Computed values

compound & space group & system & theory & electron affinity [eV] \\
\hline
rhombohedral InAl₃P₂As₂ & R3m & (11-20) surface plane, 8.0 Å slab & rev-vdW-DF2 & 4.13 \\